The (1 2 1) face of tetragonal Mn3Ta2O8 in I4_1/a was studied in r²SCAN, where its surface energy equals 0.97 J m-2.